At the r²SCAN ΔSCF on r²SCAN+rVV10 geometries level, a Sn atom (in C4H12N2Sn; bonded to 2 N, and to 4 Mo of the surface) of reacted Sn(NMe2)4 (split into C4H12N2Sn (on Mo) and 2 × C2H6N (on Mo)) on Mo(110) (clean surface) (coverage 0.89 per nm²) (remark: its lab check passed, but had no case like this; its calibration, in a metal, may not carry over; other products may be lower) shows a core-level Sn 3d5/2 binding energy (from the Fermi level, calibrated to one measured line) of 485.16 eV.